DFT results

formula & space group & case & functional & remark & result \\
\hline
HfSnSSe$_{3}$ & Pm & 2D sheet, 3-layer-thick film & LDA & - & density of states within about 0.2 eV of the Fermi level 0.239 states/eV per atom \\
scandium zirconium titanium phosphide ScZrTi$_{2}$P$_{2}$ & I4mm & (100) surface plane, film 7.3 angstroms in thickness & PBEsol & - & work function 3.67 eV \\
palladium boride Pd$_{2}$B & Pnnm & (010) surface plane, film 5.1 angstroms in thickness & r2SCAN & - & mean distance to the nearest neighbour 2.072 Å; distance between the film's outermost nuclei 3.785 Å; shortest distance between two atoms 2.058 Å \\
Ta-Ru-Cu compound TaRuCu$_{2}$ & I4/mmm & - & PBEsol & - & volume 13.4 Å³ per atom \\
W-Mo compound W$_{5}$Mo$_{7}$ & C2/m & (100) surface plane, film 20.0 angstroms in thickness & r2SCAN+SOC & - & work function 4.67 eV \\
Sr-Ir-Pt-Al compound Sr$_{2}$IrPt$_{3}$Al$_{4}$ & C222 & Fe$_{Pt}$ center (4-fold site), 1-in-9 replacement & r2SCAN & - & substitution energy 2.89 eV \\
Au-Al compound AuAl & Cmcm & In$_{Al}$ center, 1-in-12 replacement & HSE06 & doubtful & density of states within about 0.4 eV of the Fermi level 0.219 states/eV per atom \\
copper zinc tin sulfide Cu$_{2}$ZnSnS$_{4}$ & Pmn2$_{1}$ & - & EV93 & - & calculated widest gap near the Fermi level 0.855 eV; calculated gap between filled and empty levels 0.449 eV \\
Mg2HfO4 & Fd-3m & neutral Hf vacancy, 28-atom cell, from the pure elements & r2SCAN & - & defect formation energy 15.30 eV \\
Hf5Sn4 & P63/mcm & - & r2SCAN+SOC & - & density of states within about 0.4 eV of the Fermi level 0.495 states/eV per atom \\
yttrium aluminum oxide YAlO$_{3}$ & Pnma & Ta$_{Y}$ center, 1-in-8 replacement & r2SCAN & - & net spin moment of the cell 2 μB; largest spin moment on one atom 1.115 μB \\
HfIr5Al4 & P4/mmm & Ru substituting for Ir (13-fold site), 1 in 20 & HSE06 & doubtful: it includes the strain energy of another functional's geometry & substitution energy 0.67 eV \\
Pd-Cu compound PdCu$_{5}$ & Cmmm & (100) surface plane, film 7.3 angstroms in thickness & EV93 & - & work function 4.02 eV \\
Zr-Ni-Al compound ZrNi$_{2}$Al$_{5}$ & I4/mmm & (100) surface plane, film 8.0 angstroms in thickness & r2SCAN & - & density of states within about 0.2 eV of the Fermi level 0.464 states/eV per atom \\
Mg-Ti-Ni compound MgTiNi & P4/nmm & (100) surface plane, film 4.5 angstroms in thickness & r2SCAN & - & work function 3.73 eV \\
Rh5Ni & P4/mmm & (110) surface, 5.7 Å film & HSE12 & doubtful: it includes the strain energy of another functional's geometry & surface energy 2.63 J/m² \\
Cs-Sr-Mg-Bi compound Cs$_{2}$SrMgBi$_{2}$ & P$\bar{4}$m2 & Li$_{Mg}$ center, 1-in-4 replacement & r2SCAN+D4 & - & calculated widest gap near the Fermi level 0.958 eV; calculated gap between filled and empty levels 0.000 eV \\
Rh-Pd compound RhPd$_{3}$ & Pm$\bar{3}$m & neutral C$_{i}$ center, supercell of 32 atoms, under palladium-rich conditions & PET-OMAD-S (machine-learned potential) & - & defect formation energy 0.44 eV \\
Hf-Pt-Cu-In compound HfPtCuIn & F$\bar{4}$3m & - & PBEsol & - & volume 16.7 Å³ per atom \\
gold copper germanide Au$_{5}$Cu$_{4}$Ge & P4/mmm & (101) surface plane, film 9.2 angstroms in thickness & vdW-DF & - & work function 4.28 eV \\
Ru-Rh compound RuRh$_{3}$ & P6$_{3}$/mmc & (0001) surface plane, film 6.5 angstroms in thickness & r2SCAN & - & mean distance to the nearest neighbour 2.613 Å; distance between the film's outermost nuclei 4.262 Å; shortest distance between two atoms 2.610 Å \\
sodium oxide NaO$_{2}$ & Pa$\bar{3}$ & (001) surface plane, film 10.9 angstroms in thickness & r2SCAN+D4 & - & electron affinity 3.28 eV \\
Zr-Ag-In compound Zr$_{5}$AgIn$_{4}$ & P4/mmm & (101) surface plane, film 9.2 angstroms in thickness & PBEsol & - & surface energy 1.75 J/m² \\
Mg-Ga compound Mg$_{2}$Ga & P6$_{3}$/mmc & (0001) surface plane, film 7.2 angstroms in thickness & WC & doubtful: it includes the strain energy of another functional's geometry & surface energy 0.64 J/m² \\